DFT results

Crystal; Space group; Method; Result
tetragonal Hf₂CuAg₃; P4mm, No. 99; DFT-r2SCAN; computed band gap E_g 0.00 eV
triclinic C₁₂H₁₄N₂O₃S; P1̄, No. 2; r2SCAN+rVV10; "average net Bader charge per C atom 0.37 e; average net Bader charge per H atom 0.13 e; average net Bader charge per O atom -1.20 e; average net Bader charge per N atom -1.30 e; average net Bader charge per S atom -0.04 e"
orthorhombic Nd₂CuScS₅; Cmc2₁, No. 36; DFT-r2SCAN; "average net Bader charge per Nd atom 1.95 e; average net Bader charge per Cu atom 0.47 e; average net Bader charge per Sc atom 1.83 e; average net Bader charge per S atom -1.24 e"
orthorhombic ZrNbB₂; Amm2, No. 38; DFT-r2SCAN; "imaginary part of the dielectric constant due to interband transitions at 3 eV 15; imaginary part of the dielectric constant due to interband transitions at 5 eV 13"